Within TASK, an O vacancy decorated with 2 H atoms in the interfacial region of orthorhombic Hf0.5Zr0.5O2(100) on amorphous SiO2 (located 5.9 Å inside the orthorhombic Hf0.5Zr0.5O2 layer from interface 1) (remark: one site in one model; the same calculation in HSE06 missed its lab check) is found to have a transition level above valence band of orthorhombic Hf0.5Zr0.5O2 (+2/0) of 2.86 eV, a transition level above valence band of orthorhombic Hf0.5Zr0.5O2 (0/-1) of 4.48 eV and a transition level above valence band of orthorhombic Hf0.5Zr0.5O2 (-3/-4) of 5.19 eV. cubic ZrN (Fm-3m) (under uniaxial compression along [110], all other stress components relaxed) was studied in r²SCAN, where its stiffness of the softest long-wavelength acoustic wave (at 14% compressive strain) equals 67.3 GPa and its stiffness of the softest long-wavelength acoustic wave (at 20% compressive strain) equals 4.1 GPa. In substituting for Ir (InIr) in tetragonal IrO2 (P42/mnm) was studied in optB86b-vdW on r2SCAN geometries (remark: not checked against measurements), where its solution energy (against bulk In and bulk Ir) equals -1.30 eV. the first intermediate in the aqueous cleavage of the Si-O bond of SiF3-OSi(OH)3 (a cluster model of SiO2) by HF (6 further explicit waters, etchant at 1 mol/L, associative path; at this point: adduct) was studied in ωB97M-V/SMD//B3LYP-D4, where its Si-O Wiberg bond order (bond to the leaving group) equals 0.69, its intrinsic atomic orbital charge on the central Si equals 2.05 e and its intrinsic atomic orbital charge on the leaving O equals -1.03 e. A pair made of an O vacancy defect and S substituting for O (VO–SO) in monoclinic Ga2O3 (first O site 3-coordinate by Ga, mean 1.91 Å, second O site 4-coordinate by Ga, mean 2.01 Å, spin-only moments 0 μB (charge +2) and 1 μB (charge +1), charge +1 in a higher-lying local minimum) was studied in HISS + one-dimensional multiphonon theory with HSE06 coupling (remark: one charge is never the lowest (negative U); from an extrapolated curve; near or past the s-wave limit, so it only shows fast capture; such values missed their lab check badly, and real capture can be far faster), where its direct multiphonon capture cross-section at 300 K (electron capture at charge +2) equals 1.7e-12 cm². Within transition-state theory on r2SCAN+rVV10, the reaction O-Ni(acac)* + N2H4 → O-Ni(NHNH2)* + Hacac (co-reactant's ligand exchange; following O-H* + Ni(acac)2 → O-Ni(acac)* + Hacac; the grafted Ni is bonded to one O and one OH of the surface) on α-cristobalite SiO2(101) terminated by 4.9 non-geminal single silanol groups per nm² (1.63 nm² simulation cell) (remark: this method missed its lab check on barriers; a spin crossing wasn't calculated; the products lie above the transition state) is found to have a log10 of the rate of crossing the barrier in s⁻¹ (from the gas at 1 Torr, per free site, 300 °C) of 1.5, a log10 of the rate of crossing the barrier in s⁻¹ (from the gas at 1 Torr, per free site, 400 °C) of 1.4, a log10 of the rate constant of crossing the barrier in s⁻¹ (from the adsorbed state, 100 °C) of -1.6, a log10 of the rate constant of crossing the barrier in s⁻¹ (from the adsorbed state, 200 °C) of 1.5, a log10 of the rate constant of crossing the barrier in s⁻¹ (from the adsorbed state, 300 °C) of 3.6 and a log10 of the rate constant of crossing the barrier in s⁻¹ (from the adsorbed state, 400 °C) of 5.1. Ag substituting for Si (AgSi) in zincblende Si0.5Ge0.5 (an ordered alloy, charge -2, spin 1/2, about C1 symmetry, nucleus: Si with 4 Ge at 2.40 to 2.41 Å, 6.01 Å from the atom with the most spin) was studied in DD-PBE0 on HSE06 geometries, where its net spin on the atom (in its Voronoi cell) equals 0.038 electrons. Within r2SCAN+rVV10, the band of the Zr-O stretch of OH bonded to Hf and Zr (mixed with the bend of OH bonded to Hf and Zr; one mode per cell) at the reacting site after the step O-H* + ZrCl4 → O-ZrCl3* + HCl on hydroxylated m-HfO2(-111) with 2.3 terminal and 2.3 bridging OH groups per nm² (slab model with a cell area of 1.3 nm²) (remark: the product may have lower forms; less sure, as it couples to atoms that were held) is found to have a share of the named motion in the band of 37 %.